Task: estimate the DFT-r2SCAN result for cubic Li2CdSn (F-43m).
Answer: electronic DOS at the Fermi energy 0.035 per eV per atom